Simulation summary

Compound & Space group & Case & Method & Remark & Result \\
\hline
AlN (aluminium nitride) & - & C substitutional on Al & DD-RSH-CAM & - & charge-state transition level (+/0) referenced to the VBM 4.53 eV; charge-state transition level (+/0) under the CBM 1.94 eV; charge-state transition level (0/-) referenced to the VBM 4.80 eV; charge-state transition level (0/-) under the CBM 1.67 eV \\
Sr$_{4}$SbAsO & I4mm & Ho substitutional on Sr, site multiplicity 4, Wyckoff letter b, coordinates 0, 0.5, 0.16 & hybrid DFT (HSE06) & 4f levels left out & charge-state transition level (+/0) referenced to the VBM 1.73 eV; charge-state transition level (+/0) under the CBM 0.01 eV \\
Zn$_{2}$SnSe$_{4}$ & I$\bar{4}$ & N substitutional on Se & r²SCAN+rVV10 with HSE06 band edges & further charges may be stable & charge-state transition level (0/-) referenced to the VBM 0.70 eV; charge-state transition level (0/-) under the CBM 1.07 eV \\
Ag$_{4}$CdSi$_{2}$S$_{7}$ & Cc & Ag vacancy, 4a (0.22, 0.3, 0.08) & hybrid DFT (HSE06) & - & charge-state transition level (+/-) referenced to the VBM 0.26 eV; charge-state transition level (+/-) under the CBM 2.12 eV \\
CuAuIn$_{2}$S$_{4}$ & Fmm2 & Cr substitutional on Cu & r²SCAN with HSE06 band edges & - & charge-state transition level (2+/+) referenced to the VBM 0.36 eV; charge-state transition level (2+/+) under the CBM 1.39 eV; charge-state transition level (+/0) referenced to the VBM 1.30 eV; charge-state transition level (+/0) under the CBM 0.45 eV \\
Cu$_{2}$ZnGeTe$_{4}$ & I$\bar{4}$ & Ge-on-Zn antisite defect & r²SCAN+rVV10 with HSE06 band edges & further charges may be stable & charge-state transition level (2+/+) referenced to the VBM 0.25 eV; charge-state transition level (2+/+) under the CBM 0.29 eV; charge-state transition level (+/0) referenced to the VBM 0.53 eV; charge-state transition level (+/0) under the CBM 0.02 eV \\
ordered Cd$_{0.5}$Zn$_{0.5}$S & Pmc2$_{1}$ & interstitial Cd & r²SCAN with HSE06 band edges & further charges may be stable & charge-state transition level (2+/+) referenced to the VBM 1.90 eV; charge-state transition level (2+/+) under the CBM 0.71 eV; charge-state transition level (+/0) referenced to the VBM 2.06 eV; charge-state transition level (+/0) under the CBM 0.56 eV \\
chalcopyrite Ga$_{0.5}$Al$_{0.5}$As & - & As vacancy & r²SCAN with HSE06 band edges & further charges may be stable & charge-state transition level (3+/+) referenced to the VBM 0.13 eV; charge-state transition level (3+/+) under the CBM 1.95 eV; charge-state transition level (+/-) referenced to the VBM 0.97 eV; charge-state transition level (+/-) under the CBM 1.11 eV; charge-state transition level (-/3-) referenced to the VBM 1.74 eV; charge-state transition level (-/3-) under the CBM 0.34 eV \\
α-aluminum(III) oxide & R$\bar{3}$c & interstitial O & hybrid DFT (HSE06) & - & charge-state transition level (+/0) referenced to the VBM 1.07 eV; charge-state transition level (+/0) under the CBM 7.03 eV; charge-state transition level (0/2-) referenced to the VBM 4.26 eV; charge-state transition level (0/2-) under the CBM 3.84 eV \\
monoclinic Sr$_{2}$CaWO$_{6}$ & - & Ni substitutional on W & DD-RSH-CAM & - & charge-state transition level (3-/4-) referenced to the VBM 3.67 eV; charge-state transition level (3-/4-) under the CBM 2.33 eV \\
Sr$_{2}$TiO(PO$_{4}$)$_{2}$ & Cc & Nb substitutional on Ti & hybrid DFT (HSE06) & further charges may be stable & charge-state transition level (+/0) referenced to the VBM 3.54 eV; charge-state transition level (+/0) under the CBM 1.00 eV \\
Sm(SeO3)Cl & Pnma & interstitial H & DD-RSH-CAM & 4f levels left out & charge-state transition level (+/0) referenced to the VBM 4.56 eV; charge-state transition level (+/0) under the CBM 3.37 eV; charge-state transition level (0/-) referenced to the VBM 5.12 eV; charge-state transition level (0/-) under the CBM 2.82 eV \\
AgMg$_{2}$AlTe$_{4}$ & I$\bar{4}$2m & Te vacancy & r²SCAN+rVV10 with HSE06 band edges & - & charge-state transition level (2+/0) referenced to the VBM 0.75 eV; charge-state transition level (2+/0) under the CBM 1.93 eV; charge-state transition level (0/-) referenced to the VBM 1.90 eV; charge-state transition level (0/-) under the CBM 0.78 eV; charge-state transition level (-/2-) referenced to the VBM 2.50 eV; charge-state transition level (-/2-) under the CBM 0.18 eV \\
Na$_{4}$GeO$_{4}$ (sodium orthogermanate) & P$\bar{1}$ & interstitial H & DD-RSH-CAM & - & charge-state transition level (+/-) referenced to the VBM 5.70 eV; charge-state transition level (+/-) under the CBM 1.68 eV \\
Li$_{4}$InAsO$_{6}$ & C2 & Mo substitutional on As & r²SCAN with HSE06 band edges & further charges may be stable & charge-state transition level (+/0) referenced to the VBM 2.89 eV; charge-state transition level (+/0) under the CBM 2.00 eV; charge-state transition level (0/-) referenced to the VBM 3.63 eV; charge-state transition level (0/-) under the CBM 1.26 eV \\
Ag$_{2}$HgSiS$_{4}$ & I$\bar{4}$2m & Al substitutional on Si & r²SCAN with HSE06 band edges & - & charge-state transition level (+/0) referenced to the VBM 0.03 eV; charge-state transition level (+/0) under the CBM 1.51 eV; charge-state transition level (0/-) referenced to the VBM 0.09 eV; charge-state transition level (0/-) under the CBM 1.44 eV \\
Ca$_{3}$Ga$_{2}$N$_{4}$ & C2/c & Si substitutional on Ga & DD-RSH-CAM & further charges may be stable & charge-state transition level (+/-) referenced to the VBM 3.49 eV; charge-state transition level (+/-) under the CBM 0.04 eV \\
wurtz-stannite Ag$_{2}$ZnSiS$_{4}$ & - & N substitutional on S, 2a (0, 0.65, 0.32) & DD-RSH-CAM & - & charge-state transition level (0/-) referenced to the VBM 0.87 eV; charge-state transition level (0/-) under the CBM 2.19 eV \\
ordered Mg$_{0.5}$Hg$_{0.5}$S & P3m1 & Hg-on-S antisite defect, 1a (0, 0, 0.63) & hybrid DFT (HSE06) & - & charge-state transition level (2+/0) referenced to the VBM 1.51 eV; charge-state transition level (2+/0) under the CBM 0.22 eV \\
SbP5O14 & Pnma & Sn on Sb's site & hybrid DFT (HSE06) & - & charge-state transition level (+/0) referenced to the VBM 2.39 eV; charge-state transition level (+/0) under the CBM 3.93 eV; charge-state transition level (0/-) referenced to the VBM 2.66 eV; charge-state transition level (0/-) under the CBM 3.66 eV \\
Li$_{2}$SrGeS$_{4}$ & I$\bar{4}$2m & Co substitutional on Li & DD-RSH-CAM & - & charge-state transition level (+/0) referenced to the VBM 3.66 eV; charge-state transition level (+/0) under the CBM 0.47 eV; charge-state transition level (0/2-) referenced to the VBM 4.11 eV; charge-state transition level (0/2-) under the CBM 0.02 eV \\
BaAgScSe$_{3}$ & P2$_{1}$/m & F substitutional on Se, Wyck. 2e, frac. coords [0.54, 0.25, 0.36] & hybrid DFT (HSE06) & - & charge-state transition level (+/0) referenced to the VBM 1.39 eV; charge-state transition level (+/0) under the CBM 0.03 eV \\
cubic barium zirconium oxide & - & O vacancy & r²SCAN with HSE06 band edges & further charges may be stable & charge-state transition level (2+/+) referenced to the VBM 3.37 eV; charge-state transition level (2+/+) under the CBM 1.32 eV; charge-state transition level (+/0) referenced to the VBM 4.27 eV; charge-state transition level (+/0) under the CBM 0.42 eV \\
zinc blende gallium mononitride & F$\bar{4}$3m & N-on-Ga antisite defect & r²SCAN with HSE06 band edges & - & charge-state transition level (+/0) referenced to the VBM 1.49 eV; charge-state transition level (+/0) under the CBM 1.51 eV; charge-state transition level (0/-) referenced to the VBM 2.43 eV; charge-state transition level (0/-) under the CBM 0.57 eV \\